orthorhombic HoAu4 (Pmm2) / DFT-PBE (remark: 4f moments left out) / magnetic moment per atom: 0.00 μB per atom
orthorhombic Li2CuVO4 (Pmn2_1) / DFT-r2SCAN / enthalpy of formation: -2.15 eV atom⁻¹
tetragonal Rb3FeO4 (P-42c) / DFT-PBE / enthalpy of formation: -1.37 eV atom⁻¹
orthorhombic aluminium oxybromide (Pmmn) / r2SCAN+D4 / average volume per atom: 16.5 Å3/atom
LuAcS3 (Pnma) / DFT-r2SCAN / first-step mass loss due to S release: 5.1 %
orthorhombic ReRu2Rh2Ir3 (Cmmm) / DFT-PBE / average volume per atom: 14.2 Å3/atom
CoSbF6 (P2) / r2SCAN+U / ρ_calc: 5.18 g/cm3 / energy relative to the most stable decomposition products: 152 meV per atom
hexagonal Mo2ZnN (P6_3mc) / DFT-r2SCAN / average volume per atom: 12.6 Å3/atom
MnVO3(AsO4) (P1) / r2SCAN+U / calculated E_g^dir: 2.19 eV
Cr2CoNiAs4 (Pmna) / DFT-PBE / enthalpy of formation: -0.18 eV atom⁻¹
orthorhombic AuGaBi (Cmce) / DFT-PBE / ρ_calc: 10.85 g/cm3 / energy relative to the most stable decomposition products: 46 meV per atom / crystal binding energy relative to isolated atoms: 2.84 eV atom⁻¹ / total DOS at the Fermi energy: 0.45 per eV per atom
hexagonal ScCuSi (P6_3mc) / DFT-r2SCAN / enthalpy of formation: -0.70 eV atom⁻¹
orthorhombic BaCr2Cl6 (Cmcm) / DFT-PBE / magnetic moment per atom: 0.89 μB per atom
Ac2NiTcO6 (P4/mmm) / r2SCAN+U / calculated electronic band gap: 1.64 eV
orthorhombic CrCoSi (Pnma) / DFT-r2SCAN / calculated electronic band gap: 0.36 eV
tetragonal SrAu2Si2 (I4/mmm) / DFT-PBE / enthalpy of formation: -0.50 eV atom⁻¹